Calculated properties

## magnesium niobium nitride (Mg₂NbN₃) (No. 70)
r²SCAN results
mass density: 4.88 g/cm³
energy of cohesion: 5.26 eV atom⁻¹

## GaCoGeO₅ (No. 2)
r2SCAN+U results
mass density: 5.81 g/cm³
signed distance to the hull of all other phases (positive above): 41 meV/atom

## NiSiBO₄ (No. 82)
r2SCAN+U results
E_form: -2.22 eV atom⁻¹

## Rb3SbTe4 (Cmc21)
r2SCAN+rVV10 results
mass density: 4.44 g/cm³
signed distance to the hull of all other phases (positive above): 22 meV/atom
energy of cohesion: 2.73 eV atom⁻¹

## calcium ruthenium nitride (Ca₅Ru₂N₆) (No. 15)
r²SCAN results
B0: 96 GPa

## lanthanum gallium oxide (LaGa₃O₆) (No. 62)
r²SCAN results
mass density: 5.84 g/cm³
signed distance to the hull of all other phases (positive above): 95 meV/atom
energy of cohesion: 5.38 eV atom⁻¹

## intermetallic ScRh₃Al (No. 12)
r²SCAN results
mass density: 8.69 g/cm³
signed distance to the hull of all other phases (positive above): 31 meV/atom
energy of cohesion: 5.71 eV atom⁻¹
density of states at the Fermi level: 0.54 per eV per atom

## tungsten rhenium carbide (WRe₃C₂) (No. 187)
the RPA on formation and cohesion (on r2SCAN's orbitals) results
random-phase-approximation (RPA) formation energy: -0.11 eV atom⁻¹
cohesive energy in the random-phase approximation: 7.81 eV atom⁻¹

## intermetallic V₅Ru₂Pt₃ (No. 12)
r²SCAN results
mass density: 12.53 g/cm³
signed distance to the hull of all other phases (positive above): 53 meV/atom
energy of cohesion: 5.78 eV atom⁻¹
density of states at the Fermi level: 0.44 per eV per atom

## K3SrF5 (P4/nmm)
r²SCAN results
mass density: 3.16 g/cm³
signed distance to the hull of all other phases (positive above): 54 meV/atom
energy of cohesion: 4.28 eV atom⁻¹

## Mn3IrCu8Te2 (R-3m)
r²SCAN results
mass density: 7.15 g/cm³
signed distance to the hull of all other phases (positive above): 264 meV/atom
energy of cohesion: 3.73 eV atom⁻¹
density of states at the Fermi level: 0.17 per eV per atom

## strontium beryllium silicide (Sr₄Be₄Si₁₉) (No. 217)
r²SCAN results
shear modulus G: 60 GPa
Young's modulus: 144 GPa

## manganese rhodium phosphide (MnRhP) (No. 189)
r²SCAN results
net spin moment: 0.00 Bohr magnetons per atom
experimental value: saturation moment per atom = 1 μB (Fe2P type)

## Ge3As6S (P2/m)
r2SCAN+rVV10 results
theoretical smallest valence-to-conduction band separation at the same k-point: 1.11 eV

## barium indium lead antimonide (BaIn₂Pb₂Sb₂) (No. 166), (011̄2) surface plane
r²SCAN results
specific surface energy: 0.34 J m⁻²

## chromium boride (Cr₅B₂) (No. 65)
r²SCAN results
mass density: 6.55 g/cm³
signed distance to the hull of all other phases (positive above): 14 meV/atom
energy of cohesion: 4.49 eV atom⁻¹
density of states at the Fermi level: 0.33 per eV per atom

## actinium palladium oxide (AcPdO₃) (No. 62)
r²SCAN results
net spin moment: 0.00 Bohr magnetons per atom

## TaCo3 (R-3m)
r²SCAN results
largest local moment: 0.99 Bohr magnetons
Js: 0.46 T
unsigned degree of spin polarisation at EF: 91 %
E(lowest non-FM order) − E(FM): 6 meV per magnetic atom

## TiNiSiO₅ (No. 14)
r2SCAN+U results
mean atomic volume: 11.5 Å³ per atom

## titanium tantalum nitride (TiTa₂N₂) (No. 166)
r²SCAN results
mean atomic volume: 11.8 Å³ per atom

## YRh (Cmcm)
r²SCAN results
net spin moment: 0.00 Bohr magnetons per atom

## MnPtGa4 (R-3m)
r²SCAN results
theoretical VBM–CBM gap: 0.00 eV

## copper cobalt selenide (Cu₂CoSe₃) (No. 8)
r2SCAN+rVV10 results
E_form: -0.13 eV atom⁻¹

## Cs2PbCdSe4 (C2)
HSE06 results
theoretical smallest valence-to-conduction band separation at the same k-point: 2.01 eV

## gold ruthenium oxide (Au₂RuO₅) (No. 38)
r²SCAN results
largest local moment: 0.80 Bohr magnetons
Js: 0.00 T
unsigned degree of spin polarisation at EF: 8 %

## Pd4P (Pm), (111) surface
r²SCAN results
specific surface energy: 1.37 J m⁻²

## V₂In₄Fe₈CaO₂₄ (No. 164)
r2SCANh results
largest local moment: 3.83 Bohr magnetons
Js: 0.00 T
E(lowest non-FM order) − E(FM): -209 meV per magnetic atom

## intermetallic ScMn₄Ga₈ (No. 139), double counting: fixed, bands: pbesol, kelvin: 600
PBEsol+DMFT at 600 K with a fixed double counting results
DMFT magnetic-ion character of the band-edge states (lesser of the two edge values, 0 if there is no gap or a broad band defines it): 0.00 %
DMFT average long-lived local moment per Mn atom: 2.05 Bohr magnetons

## barium magnesium antimonide (BaMgSb₂) (No. 62)
r2SCAN+rVV10 results
B0: 37 GPa

## CdAgTeI (No. 156)
r2SCAN+rVV10 results
net spin moment: 0.00 Bohr magnetons per atom

## barium cerium zirconium oxide (Ba₂CeZrO₆) (No. 148)
AFQMC on the volume (with the RPA's size correction) results
AFQMC atomic volume: 15.87 Å³ per atom
relative AFQMC correction to the equilibrium volume: -0.9 %
B0 (AFQMC): 140 GPa

## Ge₃Se₄ (No. 164)
r2SCAN+rVV10 results
net spin moment: 0.00 Bohr magnetons per atom